Simulation summary

compound  symmetry  method  enthalpy of formation [eV per atom]
LiPd2Cd  Fm-3m  r²SCAN  -0.46
CoHf(BO3)2  R-3  r²SCAN+U  -2.77